Computed values

Within r²SCAN, MnNi3S4 (space group P-43m) (-0.75% biaxial strain in the (110) plane) (remark: without LO-TO splitting) is found to have an ω_max(Γ) of 437 cm⁻¹. Within HSE, Si3C2 (space group Cm) is found to have a mean atomic volume of 11.7 Å^3/atom. Within HSE, lithium vanadium selenide (Li3VSe4) (space group P-43m) is found to have a mean atomic volume of 29.8 Å^3/atom. MgAu2Sn intermetallic (space group P4/mmm) was studied in GGA-PBEsol, where its enthalpy of formation equals -0.32 eV atom⁻¹. ZnAlPS (space group R3m) was studied in GGA-PBEsol, where its hole effective mass (harmonic mean over directions) equals 0.357 m0, its shear modulus (VRH average) equals 40.61 GPa, its VRH Young's modulus equals 104.5 GPa, its c11 equals 143.9 GPa and its c12 equals 54.16 GPa. actinium indium telluride (AcInTe2) (space group P21/m) was studied in r²SCAN, where its mean clamped-ion dielectric constant equals 11.69 and its direction-averaged n(0) equals 3.419. YTlSnI6 (space group P312) was studied in r2SCAN+SOC, where its mean atomic volume equals 45.9 Å^3/atom. Within HSEsol+SOC, InSbGeTe4 (space group R3m) is found to have a theoretical bandgap energy of 0.27 eV. Within vdW-DF-cx, scandium indium aluminum nitride (ScInAl2N4) (space group R3m) (remark: doubtful: it includes the strain energy of another functional's geometry) is found to have an enthalpy of formation of -1.28 eV atom⁻¹. Within GGA-PBEsol, B3As2Sb (space group Imm2) is found to have an ε_s of 10.8. Within HSE, SbScO3 (space group R3m) is found to have a theoretical bandgap energy of 4.72 eV. V2Nb2CN3 (space group Pmm2) was studied in SCAN, where its DOS near E_F (about ±0.2 eV) equals 0.488 states/eV per atom. Ca4NPTe (space group Cmcm) was studied in r²SCAN, where its effective mass of electrons equals 0.35 m0. Ga2Al2BAs5 (space group R3m) (+0.5% biaxial strain in the (10-10) plane) was studied in r²SCAN (remark: without LO-TO splitting), where its ω_max(Γ) equals 635 cm⁻¹. Within GGA-PBEsol, Cu2Ga2STe3 (space group C2) is found to have a hole effective mass (harmonic mean over directions) of 0.179 m0, a shear modulus (VRH average) of 28.72 GPa, a VRH Young's modulus of 74.67 GPa, a ν (Hill average) of 0.300 and a v_L (polycrystal) of 4.163 km/s. Within HSE, Ba2AuO2F (space group R-3m) is found to have a theoretical bandgap energy of 3.60 eV. hexagonal MnCoGe (space group P63/mmc) (+1.5% uniaxial strain along [11-20]) was studied in r²SCAN (remark: without LO-TO splitting), where its ω_max(Γ) equals 302 cm⁻¹. lanthanum cobalt boride (LaCo2B2) (space group I4/mmm) (ε_biax = -2% in the (001) plane) was studied in GGA-PBEsol, where its mean atomic volume equals 12.5 Å^3/atom. WMoCoAl (space group F-43m) was studied in r²SCAN, where its mean atomic volume equals 13.9 Å^3/atom. MgLa2SiO6 (space group I4/m) (ε_biax = +1.2% in the (001) plane) was studied in r²SCAN, where its mean atomic volume equals 11.2 Å^3/atom. BaMgC2O6 (space group R-3) was studied in LDA+U, where its theoretical bandgap energy equals 4.16 eV. alpha-VIr (space group Cmmm) (uniaxially strained by +1.2% along [010]) was studied in PET-OMat-S (machine-learned potential) (remark: without LO-TO splitting), where its ω_max(Γ) equals 306 cm⁻¹. PbBiO2F (space group P21/m) (uniaxially strained by -0.75% along [001]) was studied in GGA-PBEsol, where its lowest Γ-point phonon frequency excluding acoustic modes (imaginary reported as negative) equals 57.83 cm⁻¹, its mean clamped-ion dielectric constant equals 5.089 and its direction-averaged n(0) equals 2.256. Within WC, CsInC2S6 (space group R-3) is found to have a hole effective mass (harmonic mean over directions) of 1.402 m0. PbCd3S4 (space group I-42m) was studied in MS1, where its mean atomic volume equals 28.1 Å^3/atom. calcium iron silicide (CaFe2Si2) (space group Fmmm) was studied in HSEsol (remark: doubtful), where its mean atomic volume equals 15.9 Å^3/atom. Within GGA-PBEsol, MoPd4 (space group I4/m) (+1% biaxial strain in the (001) plane) (remark: without LO-TO splitting) is found to have an ω_max(Γ) of 216 cm⁻¹. magnesium lanthanum tantalum selenide (Mg2LaTaSe6) (space group R-3) was studied in r²SCAN, where its enthalpy of formation equals -1.33 eV atom⁻¹. strontium zinc oxide (Sr2ZnO3) (space group Immm) was studied in r²SCAN, where its theoretical bandgap energy equals 1.44 eV. Within HSE, LuNbSi (space group P4/nmm) (on the lattice of YNbSi) is found to have a theoretical bandgap energy of 0.00 eV. Within r²SCAN, magnesium silver indium sulfide (Mg2AgInS4) (space group Cm) is found to have a shear modulus (VRH average) of 17.39 GPa, a VRH Young's modulus of 47.29 GPa, a ν (Hill average) of 0.359, a v_L (polycrystal) of 4.741 km/s and a speed of sound (shear waves, polycrystal) of 2.220 km/s. Within r²SCAN, cadmium zinc sulfide (CdZn4S5) (space group R3m) (strained +1.8% in shear between [0001] and [11-20]) is found to have an E(ε) − E(0) of 0.511 meV/atom and a shear stress component of 0.440 GPa.